First-principles data

Crystal  Symmetry  System  Theory  Remark  Result
Zr4GeC2As  P-6m2  (11-20) surface, 8.4 Å film  HSE06  -  average DOS within approximately ±0.2 eV of the Fermi level 0.277 states/eV per atom
K2Pd2CoS4  Fmmm  (110) surface, 5.3 Å film  LDA  -  average DOS within approximately ±0.2 eV of the Fermi level 0.718 states/eV per atom; spin polarization ratio near the Fermi energy -16.93 %; max. atomic spin moment m$_{s}$ 1.377 Bohr magnetons
NiAlGe(110) slab  F$\bar{4}$3m  7.9 Å thick film  r2SCAN  doubtful  average DOS within approximately ±0.2 eV of the Fermi level 0.589 states/eV per atom
Mg2Ir3Zn6  C2/m  (001) surface, 9.5 Å film  PBEsol  -  average DOS within approximately ±0.2 eV of the Fermi level 0.381 states/eV per atom
PdAu$_{2}$Al$_{6}$(001) slab  Immm  6.3 Å thick film  MS0  doubtful  average DOS within approximately ±0.2 eV of the Fermi level 0.444 states/eV per atom
W$_{3}$GeSi$_{5}$  -  film, in (110) orientation,, thickness ~9 Å, Sn replacing the outermost Ge atoms  r2SCAN  -  average DOS within approximately ±0.2 eV of the Fermi level 0.449 states/eV per atom
Sc2CoSi2  C2/m  -  PBEsol  -  average DOS within approximately ±0.2 eV of the Fermi level 0.714 states/eV per atom
CrAl$_{4}$(100) slab  I4/m  9.7 Å thick film  r2SCAN  -  average DOS within approximately ±0.2 eV of the Fermi level 0.385 states/eV per atom; spin polarization ratio near the Fermi energy -10.28 %; max. atomic spin moment m$_{s}$ 3.558 Bohr magnetons
Ti3Zn2N  P4132  (001) surface, 8.4 Å film  HSE06  -  average DOS within approximately ±0.2 eV of the Fermi level 0.592 states/eV per atom
BaCaPt  P4/nmm  (100) surface, 9.4 Å film  HSE03  -  average DOS within approximately ±0.2 eV of the Fermi level 0.453 states/eV per atom
LaCoAl(100) slab  Pbcm  16.7 Å thick film  r²SCAN+rVV10  -  average DOS within approximately ±0.2 eV of the Fermi level 0.718 states/eV per atom
Zr$_{2}$ZnAl(100) slab  I4/mmm  4.3 Å thick film  HISS  -  average DOS within approximately ±0.2 eV of the Fermi level 1.363 states/eV per atom